| crystal | system | functional | remark | I_IR per cell (E ⊥ surface) [km/mol] |
|---|---|---|---|---|
| otherwise H-passivated (110) surface of Si | band of the bend of SiH bonded to two Cl and Ge (the higher in wavenumber of 2 such; one mode per cell) at the reacting site after the step SiH2Cl2(g) → SiHCl2* + H* (at two bonded surface atoms (bare Ge and bare Ge)), 1.3 nm² per periodic cell | r²SCAN+rVV10 | not checked against measurements; this method's intensities are noisy on Si and Ge, and weak ones by twofold or more; the product may have lower forms | 0.0 |
| clean β-Si₃N₄(0001) slab | band of the antisymmetric deformation of CH3 bonded to N (mixed with the scissor of CH2 bonded to C and N; antisymmetric deformation of CH3 bonded to C; the higher in wavenumber of 2 such; 7 modes per cell) at the reacting site after the step Hf(NEtMe)4 → Hf(NEtMe)3* + NEtMe*, 1.5 nm² per periodic cell | r²SCAN+rVV10 | not checked against measurements; the product may have lower forms | 24 |
| OH-terminated α-cristobalite SiO₂(101) with 4.9 single Si-OH groups per nm² | band of the torsion of OH bonded to Si (one mode per cell) at the reacting site after the step O-H* + Si(nPr)(OMe)3 → O-Si(nPr)(OMe)2* + MeOH, 1.6 nm² per periodic cell | DFT-PBEsol | not checked against measurements; the product may have lower forms | 7.5 |
| hydroxylated (1̄11)-oriented monoclinic HfO₂ surface with 2.3 × 10¹⁴ terminal and 2.3 × 10¹⁴ bridging OH per cm² | band of the antisymmetric Hf-O stretch of O bonded to three Hf (mixed with the bend of OH bonded to two Hf; skeletal bend at Hf bonded to seven O; one mode per cell) at the reacting site after the step O-HfCl3* + H2O → O-HfCl2(OH)* + HCl (earlier: HfCl4 binds at O-H and loses Cl as HCl), 1.3 nm² per periodic cell | DFT-PBEsol | not checked against measurements; the product may have lower forms | 62 |